Ga2GeHfLu2Mg2O12 (Ibca, orthorhombic) by HSEsol => volume 11.3 Å³/atom